First-principles data

r2SCAN+U run on vanadium monoxide (VO) [C2/m, #12] finished: max. atomic moment = 1.82 Bohr magnetons, volume magnetization μ0M = 0.00 T, spin polarization ratio at the Fermi energy (absolute value) = 0.00 %, energy gain of the FM state over the most stable alternative spin configuration = -287 meV per magnetic atom
r2SCAN run on Nb2Mn3Al [P63/mmc], (11-22) surface finished: electron work function = 4.07 eV
r2SCAN+U run on Ba2TiF6 [P21, #4] finished: average volume per atom = 17.4 A^3/atom
r2SCAN+rVV10 run on Fe2Re4O16(S2)·12H2O [P-1, #2] finished: calculated smallest valence-to-conduction band separation at the same k-point = 1.21 eV
r2SCAN+rVV10 run on ScVWO7 [P-1, #2] finished: formation enthalpy = -2.81 eV/atom
r2SCAN+U+rVV10 run on CdMn2WO6 [P-1, #2] finished: max. atomic moment = 4.12 Bohr magnetons, volume magnetization μ0M = 0.00 T, energy gain of the FM state over the most stable alternative spin configuration = -7.8 meV per magnetic atom
r2SCAN+U run on SrMnGeO5 [P212121, #19] (remark: the magnetic order is undecided) finished: max. atomic moment = 2.62 Bohr magnetons, volume magnetization μ0M = 0.38 T, energy gain of the FM state over the most stable alternative spin configuration = 0.0 meV per magnetic atom
r2SCAN run on Cs2PtHg (11-20) [P-3m1, #164] finished: electron work function = 1.89 eV
r2SCAN+rVV10 run on GaSiAsO5 [P1, #1] finished: calculated smallest valence-to-conduction band separation at the same k-point = 4.16 eV
r2SCAN run on MgPdCu [P4mm] finished: magnetic moment = 0.00 μB per atom
r2SCAN+rVV10 run on Rh2ZrS5 [Cmcm, #63] finished: magnetic moment = 0.00 μB per atom
r2SCAN run on Ti5NiN [Pnma, #62] finished: calculated Eg = 0.00 eV